First-principles data

tetragonal potassium azide, uniaxial [100] strain of -1%
functional: GGA-PBEsol
lowest optical phonon at the zone centre (negative if imaginary): 93.84 cm⁻¹
mean electronic relative permittivity: 2.609
long-wavelength refractive index (mean over directions): 1.615
measured: unstrained KN3 (I4/mcm): electronic permittivity 2.3

B₆P₂AsSb₃ (P3m1), (101̄0) biaxial strain, ε = -0.8%
functional: GGA-PBEsol
lowest optical phonon at the zone centre (negative if imaginary): 62.86 cm⁻¹

Sc3TlC (Pm-3m)
functional: GGA-PBEsol
shear modulus (Hill average): 87.62 GPa
Young's modulus (Hill average): 205.9 GPa
elastic constant C11: 232.1 GPa
elastic constant C12: 42.42 GPa
elastic constant C44: 83.10 GPa
Poisson's ratio (Hill average): 0.175

In2Al3GaAs4Sb2 (Cm)
functional: r²SCAN
energy of formation: -0.37 eV/atom